Compound  Space group  Functional  Electronic density of states near the Fermi level (within about 0.2 eV) [states/eV per atom]
Mo3Cr3Ga2  R32  DFT (PBE)  0.629